Mo1 Pt1 (space group Pmma, orthorhombic) by EAM (force field) -> volume 16 Å³/atom